Simulation summary

Q: What does r2SCAN + spin-orbit coupling give for α-BaHf(PO₄)₂?
A: The valence-band spin-splitting energy is 0.00 meV, the spin-splitting coefficient αVB is 0.00 eV Å, the conduction-band spin splitting Δc is 0.00 meV and the conduction band spin splitting parameter αc is 0.00 eV Å.

Task: estimate the r2SCAN + spin-orbit coupling result for orthorhombic RbY₂Cu₃S₅ [Cmcm].
Answer: valence-band spin-splitting energy 0.00 meV, spin-splitting coefficient αVB 0.00 eV Å, conduction-band spin splitting Δc 0.00 meV and conduction band spin splitting parameter αc 0.00 eV Å

Q: What does r2SCAN + spin-orbit coupling give for monoclinic K₂TiO₂Se [C2/c]?
A: The valence-band spin-splitting energy is 0.00 meV, the spin-splitting coefficient αVB is 0.00 eV Å, the conduction-band spin splitting Δc is 0.00 meV and the conduction band spin splitting parameter αc is 0.00 eV Å.

Q: What does r2SCAN + spin-orbit coupling give for monoclinic Fr₂LiF₃ [C2/m]?
A: The valence-band spin-splitting energy is 0.00 meV, the spin-splitting coefficient αVB is 0.00 eV Å, the conduction-band spin splitting Δc is 0.00 meV and the conduction band spin splitting parameter αc is 0.00 eV Å.

Task: estimate the r2SCAN + spin-orbit coupling result for monoclinic Tl₂YScS₄ [P2/m].
Answer: valence-band spin-splitting energy 0.00 meV, spin-splitting coefficient αVB 0.00 eV Å, conduction-band spin splitting Δc 0.00 meV and conduction band spin splitting parameter αc 0.00 eV Å

Task: estimate the r2SCAN + spin-orbit coupling result for trigonal BiB₂O₄F [P3₂].
Answer: valence-band spin-splitting energy 12 meV, conduction-band spin splitting Δc 170 meV and conduction band spin splitting parameter αc 0.60 eV Å

Q: What does r2SCAN + spin-orbit coupling give for rutile-type ZrO₂?
A: The valence-band spin-splitting energy is 0.00 meV, the spin-splitting coefficient αVB is 0.00 eV Å, the conduction-band spin splitting Δc is 0.00 meV and the conduction band spin splitting parameter αc is 0.00 eV Å.

Q: What does r2SCAN + spin-orbit coupling give for orthorhombic LiHgSBr [Pmma]?
A: The valence-band spin-splitting energy is 0.00 meV, the spin-splitting coefficient αVB is 0.00 eV Å, the conduction-band spin splitting Δc is 0.00 meV and the conduction band spin splitting parameter αc is 0.00 eV Å.

Q: What does r2SCAN + spin-orbit coupling give for CsTl2Bi2Cl9 [P-3m1]?
A: The valence-band spin-splitting energy is 0.00 meV, the spin-splitting coefficient αVB is 0.00 eV Å, the conduction-band spin splitting Δc is 0.00 meV and the conduction band spin splitting parameter αc is 0.00 eV Å.

Task: estimate the r2SCAN + spin-orbit coupling result for rhombohedral Rb₃K₃MgCl₈ [R3̄m].
Answer: valence-band spin-splitting energy 0.00 meV, spin-splitting coefficient αVB 0.00 eV Å, conduction-band spin splitting Δc 0.00 meV and conduction band spin splitting parameter αc 0.00 eV Å

Q: What does r2SCAN + spin-orbit coupling give for In4SeS5 [Pmmn]?
A: The valence-band spin-splitting energy is 0.00 meV, the spin-splitting coefficient αVB is 0.00 eV Å, the conduction-band spin splitting Δc is 0.00 meV and the conduction band spin splitting parameter αc is 0.00 eV Å.

Task: estimate the r2SCAN + spin-orbit coupling result for monoclinic RbK₅H₆ [C2/m].
Answer: valence-band spin-splitting energy 0.00 meV, spin-splitting coefficient αVB 0.00 eV Å, conduction-band spin splitting Δc 0.00 meV and conduction band spin splitting parameter αc 0.00 eV Å

Task: estimate the r2SCAN + spin-orbit coupling result for orthorhombic LaBiGeO₅ [Pbca].
Answer: valence-band spin-splitting energy 0.00 meV, spin-splitting coefficient αVB 0.00 eV Å, conduction-band spin splitting Δc 0.00 meV and conduction band spin splitting parameter αc 0.00 eV Å

Task: estimate the r2SCAN + spin-orbit coupling result for rhombohedral NaSr₃Be₃(BO₃)₃F₄ [R3m].
Answer: valence-band spin-splitting energy 0.00 meV and conduction-band spin splitting Δc 0.00 meV

Q: What does r2SCAN + spin-orbit coupling give for tetragonal KNaCdTe₂ [I4̄m2]?
A: The valence-band spin-splitting energy is 18 meV, the spin-splitting coefficient αVB is 0.16 eV Å, the conduction-band spin splitting Δc is 0.00 meV and the conduction band spin splitting parameter αc is 0.23 eV Å.

Q: What does r2SCAN + spin-orbit coupling give for monoclinic Rb₄P₂S₆·6H₂O [P2₁/c]?
A: The valence-band spin-splitting energy is 0.00 meV, the spin-splitting coefficient αVB is 0.00 eV Å, the conduction-band spin splitting Δc is 0.00 meV and the conduction band spin splitting parameter αc is 0.00 eV Å.

Task: estimate the r2SCAN + spin-orbit coupling result for monoclinic In₂Se₅ [Cc].
Answer: valence-band spin-splitting energy 15 meV, spin-splitting coefficient αVB 0.36 eV Å, conduction-band spin splitting Δc 0.00 meV and conduction band spin splitting parameter αc 0.07 eV Å

Task: estimate the r2SCAN + spin-orbit coupling result for monoclinic Cs₂NaLaCl₆ [C2/m].
Answer: valence-band spin-splitting energy 0.00 meV, spin-splitting coefficient αVB 0.00 eV Å, conduction-band spin splitting Δc 0.00 meV and conduction band spin splitting parameter αc 0.00 eV Å

Task: estimate the r2SCAN + spin-orbit coupling result for cubic Cs₂SrCaBr₆ [Fm3̄m].
Answer: valence-band spin-splitting energy 0.00 meV, spin-splitting coefficient αVB 0.00 eV Å, conduction-band spin splitting Δc 0.00 meV and conduction band spin splitting parameter αc 0.00 eV Å

Q: What does r2SCAN + spin-orbit coupling give for triclinic C₁₃H₁₈ClNO₂S [P1̄]?
A: The valence-band spin-splitting energy is 0.00 meV, the spin-splitting coefficient αVB is 0.00 eV Å, the conduction-band spin splitting Δc is 0.00 meV and the conduction band spin splitting parameter αc is 0.00 eV Å.

Q: What does r2SCAN + spin-orbit coupling give for Ba2LaInO5 [Cmc21]?
A: The valence-band spin-splitting energy is 44 meV and the conduction-band spin splitting Δc is 0.00 meV.

Task: estimate the r2SCAN + spin-orbit coupling result for orthorhombic AgRhGeS₄ [Imma].
Answer: valence-band spin-splitting energy 0.00 meV, spin-splitting coefficient αVB 0.00 eV Å, conduction-band spin splitting Δc 0.00 meV and conduction band spin splitting parameter αc 0.00 eV Å

Q: What does r2SCAN + spin-orbit coupling give for K3Hg2SbO6 [C2/m]?
A: The valence-band spin-splitting energy is 0.00 meV, the spin-splitting coefficient αVB is 0.00 eV Å, the conduction-band spin splitting Δc is 0.00 meV and the conduction band spin splitting parameter αc is 0.00 eV Å.

Q: What does r2SCAN + spin-orbit coupling give for orthorhombic C₁₀H₁₀Br₂CdN₂S₂ [Fdd2]?
A: The valence-band spin-splitting energy is 1 meV and the conduction-band spin splitting Δc is 0.00 meV.